Computed values

Within PBEsol, triclinic CHfSiO6 (No. 1) (+3% (100) biaxial strain) (remark: doubtful) is found to have a me* of 2.14 m_e.